Within one-shot HSE06 on r2SCAN+rVV10 orbitals and geometries, a vacuum-separated Hf<sub>0.5</sub>Zr<sub>0.5</sub>O<sub>2</sub> (111) slab containing 3 cation planes and constructed from the non-centrosymmetric orthorhombic structure (space group Pca2_1) (polar axis c, Hf and Zr in alternate planes, with 4 H2O taken up on each face and 1 × (H⁺ taken off on the positive face and H⁺ added on the negative face) per 45 Å² cell) (remark: not checked against measurements; some molecules are loosely bound and turn easily; sensitive to the arrangement of H; the k-mesh can miss a band edge) is found to have an electron affinity (from the bulk band edge, polarization's negative face) of 0.30 eV. Within one-shot HSE06 on r2SCAN+rVV10 orbitals and geometries, a free-standing (-111) film of 5 cation layers cut from monoclinic (P21/c) ZrO2 (with 6 H2O taken up on each face per 44 Å² cell) (remark: not checked against measurements; some molecules are loosely bound and turn easily; sensitive to the arrangement of H; the k-mesh can miss a band edge) is found to have an electron affinity (from the bulk band edge, mean of both faces) of 1.05 eV. Within one-shot HSE06 on r2SCAN+rVV10 orbitals and geometries, a vacuum-separated HfO<sub>2</sub> (111) slab containing 5 cation planes and constructed from the non-centrosymmetric orthorhombic structure (space group Pca2_1) (polar axis c, with 4 × (O replaced by 2 F) on each face per 45 Å² cell) (remark: not checked against measurements; the k-mesh can miss a band edge) is found to have an electron affinity (polarization's negative face) of 4.01 eV.